| compound | system | theory | remark | result |
|---|---|---|---|---|
| amorphous SiO2 surface with 4.1 F atoms per nm² | reaction BuSH → SBu* + H* (by S-H scission, opening one of the surface's Si-O bonds; BuSH = butanethiol), 1.45 nm² cell, gas at 10 Pa | transition-state theory on optB88-vdW//r2SCAN+rVV10 | r2SCAN+rVV10 missed its lab check on sticking probabilities; an unconfirmed saddle; one patch of a glass that a learned potential made; the product can fall back, so it assumes a further step that takes 1 s; the slab has a lower form; with estimated vibrations | log10 of the net rate per site in s⁻¹, ignoring competing reactions (150 °C) -11.8; log10 of the net rate per site in s⁻¹, ignoring competing reactions (250 °C) -11.1; log10 of the net rate per site in s⁻¹, ignoring competing reactions (350 °C) -11.4; log10 of the net rate per site in s⁻¹, ignoring competing reactions (450 °C) -11.6 |
| InGaZnO4 in the amorphous state | Ga atom (neighbours O at 1.84, 1.88, 2.01 and 2.02 Å; H at 1.67 Å; nearest metal Zn at 3.11 Å; 1.67 Å from the defect) at an O vacancy holding one H (charge -1; as H on metal; the missing O was bonded to 1 In, 1 Ga and 2 Zn; nearest metals Ga at 1.7 Å, Zn at 2.0 Å, Zn at 2.4 Å, In at 3.1 Å and Ga at 3.2 Å) | r2SCAN ΔSCF | not checked against measurements; a learned potential made the glass; it may ionize in a larger cell; metals trap two of the electrons, and in HSE06 such forms are almost never as stable as charge +1; without the cell's charged background, about 0.2 eV higher per unit of positive charge | core-level Ga 2p binding-energy shift (relative to its element's mean in the defect-free film) -0.49 eV |